RPBE//rev-vdW-DF2 gives the reaction Ni(dmap)2* + H* → Ni(dmap)* + Hdmap* on Ni/Si-terminated NiSi(111) (Hdmap: 1-dimethylamino-2-propanol, dmap: 1-dimethylamino-2-propoxide) (remark: this method puts whole depositions too far uphill) a ΔE of reaction with adsorbates at infinite separation of 0.18 eV.
RPBE//r²SCAN+rVV10 predicts that the ligand transfer F* + HI → I* + HF, which hands I to a top Hf atom (originally bonded to 6 F) on amorphous HfF₄ (lateral cell area of 1.39 nm²) (remark: r2SCAN+rVV10 missed its lab check on barriers; one site of one small amorphous model) has an activation energy from the adsorbed state of 0.70 eV, an ETS relative to the separated reactants of 0.92 eV, a reverse barrier from the adsorbed products of 0.10 eV and a max_(i<j) (Ej − Ei) along the reaction path, including desorption of 0.92 eV.
vdW-DF2 gives PH₃ adsorbed on the clean Cu(110) surface (molecular adsorption, coverage 0.93 nm⁻²) (remark: the same calculation in r2SCAN+rVV10 missed its lab check) an adsorbate binding energy Eb (more negative = stronger binding) of -0.61 eV.
DD-PBE0 on HSE06 geometries predicts that S on O's site next to a vacancy of Si in α-quartz SiO2 [P3221] (charge +1, spin 1/2, about C1 symmetry, nucleus: O with 2 Si at 1.61 to 1.62 Å, 3.5 Å from the atom with the most spin) (remark: this charge is never the stable one) has a ¹⁷O isotropic hyperfine coupling constant of -5.91 MHz, an electron–nuclear dipolar coupling constant T for ¹⁷O (A∥ = A_iso + 2T) of -0.88 MHz, a ¹⁷O quadrupole coupling constant of -5.54 MHz and a Voronoi spin population of the atom of 0.012 electrons.
rev-vdW-DF2 gives the band of the antisymmetric deformation of CH3 bonded to Si (6 modes per cell) at the reacting site before the step O-SiMe3* + AlMe3 → O-AlMe2* + SiMe4 (earlier: SiMe3(NMe2) binds at O-H and loses NMe2 as HNMe2) on (0001)-oriented α-Al₂O₃ with a hydroxylated surface (15.3 bridging OH sites/nm²) (lateral cell size 1.4 nm²) (remark: such values missed their lab check in r2SCAN+rVV10) an ω_harm (intensity-weighted mean) of 1443 cm⁻¹.
rev-vdW-DF2 gives the Al(C₂H₅)₃* → Al(C₂H₅)₂* + C₂H₅* step on a mixed Al/Rh-terminated RhAl(110) slab carrying 5.9 co-adsorbed Cl per nm² (simulation cell of 1.01 nm² in the surface plane) (remark: the saddle has no imaginary mode on a rigid slab; the layer rearranges into a higher form than its reference, and a lower one may exist) a d(Al–C) at the transition state for the bond being cleaved of 3.14 angstrom, a Bader charge on the adsorbate in the transition state (net) of 0.58 e and a ZPVE correction to the forward barrier height of 0.00 eV.
r²SCAN+rVV10//rev-vdW-DF2 predicts that the elementary step Al(N(CH₃)₂)(C₂H₅)* → Al(C₂H₅)* + N(CH₃)₂* on Al-terminated D0_23 ZrAl₃(110) (remark: this method puts whole depositions too far uphill) has a ΔE of reaction with adsorbates at infinite separation of -0.17 eV.
r²SCAN+rVV10 gives one N2 molecule in a-As₂Se₃ (remark: not checked against measurements; a learned potential made the glass) a ΔE_sol (free gas → lowest-energy site, negative if exothermic, median over 5 cells) of -0.10 eV and an E_sol + ΔZPE (lowest-energy site, free-gas reference, negative if bound, median of 5 cells) of -0.07 eV.
r2SCAN meta-GGA predicts that a Ga atom (bonded to 5 O at 1.87 to 2.02 Å) in amorphous Ga₂O₃ (undefected host, quenched structure no. 5) (remark: such values missed their lab check; a learned potential made the glass) has a ⁷¹Ga quadrupole coupling C_Q (eQV_zz/h) of 11.5 MHz and an electric-field-gradient (EFG) asymmetry η of 0.59.
r²SCAN+rVV10 on r²SCAN geometries gives interstitial Ir in amorphous SiOCN containing 11% H (net charge 0, mean of the cells) (remark: not checked against measurements; the glass is a bond-switching model; a lower path may be missing) a barrier for 10 Å migration out of its deepest site of 3.39 eV.
ωB97M-V/SMD//B3LYP-D4 with no outer waters gives aqueous [Cr(C2H3O2)2(H2O)4]⁺ (octahedral, quartet, ligand bound by 2 carboxyl O; ligand, in any protonation state: acetate) an IAO partial charge of Cr of 1.56 e, a mean intrinsic atomic orbital charge per acetate ligand of -0.57 e, a ⟨q_IAO⟩ of the H₂O ligands of 0.15 e, a maximum hydrogen IAO charge of 0.447 e and a Cr atomic spin density of 2.93.
RPBE predicts that an ordered substitutional alloy with S occupying 1/8 of the N sites in NTi [Fm3̄m] (neutral Ti8N7S cell of symmetry Fm-3m, in tension along [100], other stresses relaxed) has a σ_true at 1% tensile strain of 4.25 GPa, a σ_true at 2.5% tensile strain of 9.75 GPa, a σ_true at 5% tensile strain of 16.9 GPa, a σ_true at 7.5% tensile strain of 21.6 GPa, a σ_true at 10% tensile strain of 23.7 GPa and a σ_true at 12.5% tensile strain of 24.3 GPa.
a collision-limit estimate on PBE0-D3(BJ) predicts that the gas-phase reaction [RhCl(PF3)2]2 → 2 RhCl(PF3)2 (remark: not checked against measurements) has an upper bound on log10(k∞/s⁻¹) at 200 °C of -5.7, an upper bound on log10(k∞/s⁻¹) at 300 °C of -1.1 and an upper bound on log10(k∞/s⁻¹) at 400 °C of 2.2.
binary-encounter-Bethe (BEB) theory on G0W0 levels//ωB97X-D3(BJ) gives gaseous IBr (name: iodine monobromide) (remark: not checked against measurements) a k_ion (Maxwellian electrons, kBT = 2 eV) of 4.2e-16 m³/s, a k_ion (Maxwellian electrons, kBT = 3 eV) of 3.2e-15 m³/s, a k_ion (Maxwellian electrons, kBT = 5 eV) of 1.9e-14 m³/s and a k_ion (Maxwellian electrons, kBT = 10 eV) of 8.4e-14 m³/s.
HSE06 on r²SCAN geometries predicts that an O atom (bonded to 2 In and 1 Ga at 1.85 to 2.16 Å) in amorphous In-Ga oxide (In:Ga = 2:1) (defect-free, quenched sample 7) (remark: such values missed their lab check; a learned potential made the glass) has a ¹⁷O quadrupole coupling C_Q (eQV_zz/h) of 5.35 MHz.
r2SCAN meta-GGA predicts that amorphous Ir₄₅Ta₅₅ with one Ta atom replaced by Hf (unweighted average over sites) (remark: not checked against measurements; a learned potential made the glass; only 1 site gave a value; sites were chosen for an easy hop of the host's atom) has a binding energy with an adjacent tantalum vacancy, positive when binding is favorable of 0.69 eV and an activation barrier for a jump into an adjacent vacant Ta site of 0.11 eV.
CCSD(T)//ωB97X-D3(BJ) gives (MgF₂)2(g) → 2 MgF₂(g) (remark: not checked against measurements) a bond dissociation energy at 0 K of 2.60 eV.
HSE06 hybrid DFT predicts that a carbon-on-silicon antisite defect neighboring a substitutional sulfur impurity at the carbon site in 4H-CSi [P6₃mc] (energetically preferred configuration in each charge state) (remark: not checked against measurements) has a relaxation volume (charge state +1, electron reservoir at the VBM) of 1.6 Å3, a relaxation volume in charge state +1 with the Fermi level at the conduction band minimum of 1.9 Å3, a change in formation energy per unit tensile biaxial strain in the (001) plane for charge state +1 with the Fermi level at the valence band maximum of -134 meV/%, a lowest slope of formation energy vs. tensile strain among defect orientations, uniaxial stress along [100], charge +1, Fermi level at the valence band maximum of -97 meV/% and a max. dE_f/dε over orientations (uniaxial stress ∥ [100], tensile ε > 0, q = +1, EF = E_VBM) of 35 meV/%.
r²SCAN molecular dynamics predicts that the Al knock-on in AlSb [F4̄3m] (primary knock-on atom with 4 bonds to Sb, initial velocity along [1 1 0.17], 28° from head-on with a bonded neighbor, aimed 0.5 Å wide of the Al atom 4.3 Å ahead, 144-atom system at 0 K) has a greatest distance of the primary recoil atom from its original site for an initial kinetic energy of 6.91 eV of 2.80 angstrom, a greatest distance of the primary recoil atom from its original site for an initial kinetic energy of 8.29 eV of 2.97 angstrom, a greatest distance of the primary recoil atom from its original site for an initial kinetic energy of 9.95 eV of 3.15 angstrom, a greatest distance of the primary recoil atom from its original site for an initial kinetic energy of 11.9 eV of 3.40 angstrom, a greatest distance of the primary recoil atom from its original site for an initial kinetic energy of 14.3 eV of 3.91 angstrom and a greatest distance of the primary recoil atom from its original site for an initial kinetic energy of 15.7 eV of 5.97 angstrom.
r²SCAN+rVV10 predicts that H-covered ZrN(100) at a coverage of 9.5 H atoms/nm², starting from the clean surface (lateral cell area of 0.84 nm²) has a q_H from Bader charge analysis, averaged over added H with 2 Zr in the first coordination shell of -0.53 e and a d_H-Zr (avg.), added H bound to 2 Zr of 2.086 angstrom.
LAK on r²SCAN geometries predicts that a Ga atom (bonded to 5 O; 3.99 Å from the defect) at an O vacancy with one H 2.3 Å away (charge -1; as H on metal; the missing O was bonded to 2 In and 1 Ga; the metals nearest to the vacant site are Ga at 1.4 Å, In at 1.8 Å, In at 2.2 Å, Ga at 3.3 Å and Zn at 3.5 Å) in a-InGaZnO₄ (cooling rate 3 K/ps) (remark: such values missed their lab check; a learned potential made the glass; metals trap two of the electrons, and in HSE06 such forms are almost never as stable as charge +1) has a ⁷¹Ga quadrupole coupling C_Q (eQV_zz/h) of -10.8 MHz.
optB88-vdW//rev-vdW-DF2 gives the reaction Ir(EtCp)(chd)* → Ir(EtCp)* + chd* on Ir(211) precovered with 7.7 CO per nm² (1.82 nm² cell, chd: 1,3-cyclohexadiene) (remark: the same calculation in rev-vdW-DF2 missed its lab check on clean surfaces' barriers; an adsorbate's ring lies on the surface, and has nearly left its metal; the barrier may be far too high, as the path may not begin at the reactant's lowest pose; the saddle has no imaginary mode on a rigid slab) an activation barrier relative to the adsorbed reactant of 1.53 eV.
r2SCAN meta-GGA gives an O atom (bonded to 2 Ga and 1 Zn at 1.83 to 1.93 Å) in amorphous gallium-zinc oxide (5:1 Ga:Zn) (undefected host, quenched structure no. 4) (remark: such values missed their lab check; a learned potential made the glass) a ¹⁷O quadrupole coupling C_Q (eQV_zz/h) of 4.82 MHz and an electric-field-gradient (EFG) asymmetry η of 0.84.
HSE06 on r²SCAN geometries gives a Zn atom (bonded to 4 O and 1 H; to 4 O without the defect; 1.73 Å from the defect) at interstitial H (charge -1; as H on metal; nearest metals Zn at 1.6 Å, Zn at 1.7 Å, Ga at 2.5 Å, Zn at 2.5 Å and Ga at 3.0 Å) in amorphous 2:1:3 indium-gallium-zinc oxide (remark: such values missed their lab check; a learned potential made the glass; usually not the lowest form at this charge) a ⁶⁷Zn quadrupole coupling C_Q (eQV_zz/h) of -20.4 MHz.